Mo2 O8 Sm1 Tl1 [Pbcn, no. 60] was studied in HSE06 (remark: 4f levels left out), where its theoretical E<sub>g</sub> equals 4.08 eV.

Within HSE06, Al1 Li1 Mg2 N4 Sr2 [P1, no. 1] is found to have a theoretical E<sub>g</sub> of 2.83 eV.

Ba3 O4 Pt1 [Pmm2, no. 25] was studied in HSE06, where its theoretical E<sub>g</sub> equals 1.58 eV.

In the lab, B (phase not stated) shows a band gap of 1.55 eV (298 K). Within HSE06, alpha-boron [R-3m, no. 166] is found to have a theoretical E<sub>g</sub> of 2.10 eV.